First-principles data

DD-r2SCAN gives N on O's site next to a vacancy of Ga in β-Ga2O3 (space group C2/m) (on the Ga site with 4 O neighbours at a mean 1.84 Å and the O site with 3 Ga neighbours at a mean 1.87 Å, net spin 2 μB at charge 0 and 1 μB at charge -1) (remark: one charge is never the lowest (negative U); such barriers missed their lab check, and real ones can be far lower) a classical e⁻ capture barrier (CCD curve crossing, q$_{initial}$ = 0) of 0.00 eV and a Marcus barrier for electron capture in charge state 0 of 0.00 eV.
hybrid DFT (HSE06) predicts that a vacancy of C next to interstitial H in C (space group Fd-3m) (net spin 0 μB at charge +1 and 1 μB at charge 0) (remark: may be a broken-symmetry spin state; such barriers missed their lab check, and real ones can be far lower) has a classical hole capture barrier at charge 0 from the configuration coordinate diagram of 0.60 eV and a ΔE$_b$ for h⁺ capture (Marcus), initial charge state 0 of 0.35 eV.
DD-r2SCAN predicts that the V$_\text{O}$ defect in rutile tin dioxide (space group P4$_2$/mnm) (total magnetic moment 1 μB for q = +1 and 0 μB for q = 0) (remark: from an extrapolated curve; such barriers missed their lab check, and real ones can be far lower) has a classical e⁻ capture barrier (CCD curve crossing, q$_{initial}$ = +1) of 0.00 eV.
HISS predicts that the (Hf$_\text{Si}$ + O$_\text{i}$) complex in beta-silicon nitride (space group P6$_3$/m) (spin state with total moment 1 μB for defect charge -1 and 0 μB for defect charge -2, metastable form of the defect at charge -1) (remark: one charge is never the lowest (negative U); such barriers missed their lab check, and real ones can be far lower) has a classical e⁻ capture barrier (CCD curve crossing, q$_{initial}$ = -1) of 2.31 eV, a Marcus barrier for electron capture in charge state -1 of 2.47 eV and a ΔE$_b$ for h⁺ capture (Marcus), initial charge state -2 of 0.49 eV.